DFT results

anatase TiO2 (I41/amd) / MACE-MPA-0 (machine-learned potential) / ΔEf: -3.21 eV atom⁻¹ [experiment: formation enthalpy -940 kJ/mol (anatase, 298 K)]
B4H16LiY (P-42m), neutral B vacancy, supercell of 44 atoms / DFT (LDA) / total spin magnetic moment of the cell: 1 μB / max. atomic spin moment ms: 0.227 μB
FeLaO6Sr2 (Fm-3m) / WC (remark: not the ground state) / ΔEf: -2.55 eV atom⁻¹
ordered BaIn3.5Al0.5 (P-4m2), neutral In on the Al site, 40-atom supercell, referenced to the pure elements / optB88-vdW (remark: doubtful: it includes the strain energy of another functional's geometry) / E_f: -0.14 eV
CdFHO(010) (Pmn2_1), 11.0 Å thick film / DFT (r2SCAN) / electron affinity (EA): 4.41 eV
AlMo(100) (P4/nmm), 4.8 Å thick film / hybrid DFT (HSE06) / D(E) averaged from about 0.2 eV below to about 0.2 eV above EF: 0.594 states/eV per atom
Ir2Mo(001) (I4_1/amd), 5.8 Å thick film / hybrid DFT (HSE06) / calculated bandgap energy: 0.00 eV
silicon dioxide (Ibam) / TASK / strong-absorption onset (α = 10 μm⁻¹): 10.72 eV / reflectance at 589 nm: 3.276 % / RI at 589 nm: 1.442 / extinction coefficient κ (λ = 589 nm): 0.000 / RI at 193 nm: 1.508 / extinction coefficient κ (λ = 193 nm): 0.000 [experiment: SiO2 (quartz): refractive index 1.544 (at 589 nm, single tabulated index)]
AsAuTe(100) (P-1), 11.8 Å thick film / rev-vdW-DF2 (remark: doubtful: it includes the strain energy of another functional's geometry) / surface energy per unit area: 0.52 J m⁻²
FeSc4Te(001) (C2/c), 7.6 Å thick film / DFT-PBEsol / E_vac − EF: 3.11 eV
In4Ga4P3As5 (P3m1) / HISS / calculated largest spacing between adjacent energy levels near the Fermi level: 0.957 eV / calculated E_gap (HOMO-LUMO): 0.957 eV
Y2GaTe (Cmcm), (001) surface, 6.2 Å film / DFT-PBEsol / E_vac − EF: 3.11 eV
Cl2Se2Th (C2/m), 2D form, layer count 3 / r2SCAN+D3(BJ) / calculated bandgap energy: 1.56 eV
BiSc3Te2, thin film exposing the (001) face, roughly 12 angstroms thick, using the ordered phase's crystallographic axes, outermost tellurium atoms replaced by sulfur / DFT (r2SCAN) / D(E) averaged from about 0.2 eV below to about 0.2 eV above EF: 0.888 states/eV per atom
Ba2LaPd4Sn3 (P-4m2), neutral Pd vacancy (site 3 of 3), 30-atom supercell, referenced to the pure elements / hybrid DFT (HSE06) (remark: doubtful: it includes the strain energy of another functional's geometry) / E_f: 1.83 eV
ordered In0.375Ga0.625P (Cm), neutral In on the Ga site (site 5 of 5), 48-atom supercell, referenced to the pure elements / hybrid DFT (HSE06) (remark: doubtful: it includes the strain energy of another functional's geometry) / E_f: 0.32 eV